[r2SCAN+SOC] HgZn3S4 in No. 160, Hg_Zn (q = 0) center (site 2 of 6), 48-atom cell, from the pure elements (remark: doubtful: it includes the strain energy of another functional's geometry): E_f = 1.43 eV
[PET-OMat-S (machine-learned potential)] YNb2Fe2 in No. 139, Nb_Fe (q = 0) center, 25-atom cell, from the pure elements: E_f = 1.61 eV
[MACE-MPA-0 (machine-learned potential)] L12 YPd3 in Pm-3m, neutral Pd vacancy, 32-atom cell, Pd-rich: E_f = 1.59 eV
[GGA-PBEsol] Sc3C2Sb in No. 194, Va_Sc (q = 0) center (3-fold site), 36-atom cell, from the pure elements: E_f = 5.99 eV
[SOGGA] Ca2LaSe3 in No. 164, La_Ca (q = 0) center, 24-atom cell, from the pure elements (remark: doubtful: it includes the strain energy of another functional's geometry): E_f = -0.09 eV
[HSE] PbCd2Hg2Se5 in P1, neutral Hg vacancy (site 2 of 2), 30-atom cell, from the pure elements (remark: doubtful: it includes the strain energy of another functional's geometry): E_f = 1.84 eV
[r2SCAN+rVV10] Al2Ge2O7 in No. 11, Al_Ge (q = 0) center (site 1 of 2), 44-atom cell, from the pure elements: E_f = -1.90 eV
[vdW-DF2] La3Ir4P4 in No. 71, N_i (q = 0) center, 33-atom cell, from the pure elements (remark: doubtful: it includes the strain energy of another functional's geometry): E_f = 0.89 eV
[HSE] Sc3GeN2 in P63/mmc, neutral N interstitial, 36-atom cell, from the pure elements (remark: doubtful: it includes the strain energy of another functional's geometry): E_f = 0.16 eV
[SCAN+rVV10] Na2CaSnBr6 in No. 146, Va_Na (q = 0) center (site 1 of 2), 30-atom cell, from the pure elements (remark: doubtful: it includes the strain energy of another functional's geometry): E_f = 3.81 eV
[BEEF-vdW] La2Pt4InSi3 in No. 115, In_Pt (q = 0) center (site 2 of 3), 30-atom cell, from the pure elements (remark: doubtful: it includes the strain energy of another functional's geometry): E_f = 1.97 eV
[SevenNet-0 (machine-learned potential)] SrGeN2 in No. 122, Va_Ge (q = 0) center, 32-atom cell, from the pure elements: E_f = 5.67 eV